DFT results

HSE06 ΔSCF on r2SCAN+rVV10 geometries run on hydroxylated m-HfO₂(-111) with terminal and bridging OH coverages of 2.3 and 2.3 nm⁻², C atom (in C4H13N2OSn; bonded to 3 H and N; one of 4 alike) of the adsorbed product of the step O-Sn(NMe2)3* + H2O → O-Sn(NMe2)2(OH)* + HNMe2 (earlier: Sn(NMe2)4 binds at O-H and loses NMe2 as HNMe2), surface coverage 0.76 nm⁻² (remark: its lab check passed, but had no case like this; the product may have lower forms) finished: C 1s core-level binding energy (CLBE, from the surface's pre-adsorption vacuum level, aligned to one measured peak) = 290.89 eV
r2SCAN ΔSCF on r2SCAN+rVV10 geometries run on pristine aluminum (111) substrate, C atom (in CO; bonded to O, and to Al of the surface) of the adsorbed product of the step CoCp(CO)2 → Co(C5H5)(CO)* + CO*, surface coverage 0.91 nm⁻² (remark: its lab check passed, but had no case like this; the product may have lower forms) finished: BE(C 1s) relative to the Fermi edge with single-line experimental calibration = 285.73 eV
PBEsol ΔSCF on r2SCAN+rVV10 geometries run on dimerized (100) face of Si₀.₅Ge₀.₅, each dimer carrying OH on its silicon atom and H on its germanium atom, with the OH groups zigzagging from side to side along the row, C atom (in C2H5Zn; bonded to 2 H, C and Zn) of the adsorbed product of the step O-H* + ZnEt2 → O-ZnEt* + C2H6, surface coverage 0.82 nm⁻² (remark: its lab check passed, but had no case like this; one random arrangement of the alloy; the product may have lower forms) finished: C 1s core-level binding energy (CLBE, from the surface's pre-adsorption vacuum level, aligned to one measured peak) = 289.06 eV
PBEsol ΔSCF on r2SCAN+rVV10 geometries run on (101)-oriented α-cristobalite SiO₂ with a single-silanol surface concentration of 4.9 × 10¹⁴ cm⁻², C atom (in C3H9O4Si; bonded to 3 H and Si) of the adsorbed product of the step O-SiMe2(OMe)* + O3 → O-SiMe(OMe)(OOOMe)* (earlier: SiMe2(OMe)2 binds at O-H and loses OMe as MeOH), surface coverage 0.61 nm⁻² (remark: its lab check passed, but had no case like this; the product may have lower forms) finished: C 1s core-level binding energy (CLBE, from the surface's pre-adsorption vacuum level, aligned to one measured peak) = 290.34 eV
RPBE ΔSCF on r2SCAN+rVV10 geometries run on (111) face of TiN with a full O adlayer, one-third H-capped, occupying the positions of the missing next N layer, C atom (in a molecule with no bond to the surface; bonded to 3 H and O) of intact adsorbed MeOH, surface coverage 1.08 nm⁻² (remark: its lab check passed, but had no case like this; an idealized termination; the hole is probably overscreened in this small cell; a charge-transfer final state, so the main line may lie higher) finished: BE(C 1s) relative to the Fermi edge with single-line experimental calibration = 287.31 eV
HSE06 ΔSCF on r2SCAN+rVV10 geometries run on clean Ge(100)-p(2×2) with buckled dimers, C atom (in C2H5; bonded to 3 H and C; one of 2 alike) of the adsorbed product of the step ZnEt* → Zn* + Et* (earlier: ZnEt2 dissociates at its bond to Et), surface coverage 0.78 nm⁻² (remark: its lab check passed, but had no case like this; the product may have lower forms) finished: C 1s core-level binding energy (CLBE, from the surface's pre-adsorption vacuum level, aligned to one measured peak) = 289.51 eV
HSE06 ΔSCF on r2SCAN+rVV10 geometries run on bare (111) face of Cu₂O, C atom (in C4H10Al; bonded to 2 H, C and Al; one of 2 alike) of reacted AlEt3 (split into C4H10Al (on Cu and O) and C2H5O (with O from the slab, with no bond to the surface)), surface coverage 0.81 nm⁻² (remark: its lab check passed, but had no case like this; another termination may be more stable; the surface is metastable, as it has a lower form; other products may be lower) finished: C 1s core-level binding energy (CLBE, from the surface's pre-adsorption vacuum level, aligned to one measured peak) = 289.16 eV
RPBE ΔSCF on r2SCAN+rVV10 geometries run on pristine ruthenium (0001) substrate, C atom (in C7H9Ru; bonded to H, 2 C and Ru; one of 4 alike) of the adsorbed product of the step Ru(EtCp)2 → Ru(EtCp)* + EtCp*, surface coverage 0.99 nm⁻² (remark: its lab check passed, but had no case like this; the product may have lower forms) finished: BE(C 1s) relative to the Fermi edge with single-line experimental calibration = 284.37 eV